Computed values

Formula; Space group; System; experiment; Functional; Remark; Surface energy σ [J m⁻²]
ordered SnS0.5Se0.5; Pmn2_1, orthorhombic; (100) face, 6.2 Å thick layer; -; GGA-PBE; -; 0.4
froodite (Bi2Pd); -; (010) face, 6.5 Å thick layer; -; GGA-PBE; -; 0.5
Ga2AlPSb2; P3m1, trigonal; (11-20) face, 8.4 Å thick layer; -; RPBE; doubtful: it includes the strain energy of another functional's geometry; 0.3
Mg2SnO4; Pbam; (100) surface, 5.2 Å film; -; rigid-ion Morse (force field); -; 1.7
IrPtGe2; Pmn2_1, orthorhombic; (100) face, 7.4 Å thick layer; -; rev-vdW-DF2; doubtful: it includes the strain energy of another functional's geometry; 1.7
CsVAs2Te7; C2, monoclinic; (100) face, 5.3 Å thick layer; -; AM05; doubtful: it includes the strain energy of another functional's geometry; 0.2
4H hexagonal Ag; -; (0001) face, 4.7 Å thick layer; Ag (Fm-3m): mean surface energy = 1.14 J/m²; LDA; doubtful: the k-mesh, or the interpolation on it, may be too coarse; 1.1
Ti2MoAl; Fm-3m, cubic; (110) face, 8.9 Å thick layer; -; PW91; doubtful: it includes the strain energy of another functional's geometry; 2.0
ordered Ta0.5Nb0.5C; R-3m, rhombohedral; (11-20) face, 9.4 Å thick layer; -; GGA-PBE; doubtful: it includes the strain energy of another functional's geometry; 3.2
Y2GaSn2As; Amm2, orthorhombic; (010) face, 6.6 Å thick layer; -; GGA-PBE; -; 0.8
ordered Cs0.5Na0.5Cl; R-3m, rhombohedral; (11-20) face, 6.7 Å thick layer; -; PET-MAD-S 1.6 (machine-learned potential); -; 0.2
beta-ZnP2; P2_1/c, monoclinic; (001) face, 11.2 Å thick layer; -; LDA; doubtful: it includes the strain energy of another functional's geometry; 0.9
rutile HfO2; -; (001) face, 6.4 Å thick layer; -; vdW-DF-C09; doubtful: it includes the strain energy of another functional's geometry; 1.9
TaAl; Cmmm, orthorhombic; (010) face, 19.0 Å thick layer; -; LDA; doubtful: it includes the strain energy of another functional's geometry; 2.3
LaBi2; Cmce; (110) surface, 6.9 Å film; -; vdW-DF-cx; doubtful: it includes the strain energy of another functional's geometry; 0.8
Hf2ZrC3; P-3m1, trigonal; (10-10) face, 8.5 Å thick layer; -; GGA-PBEsol; -; 4.2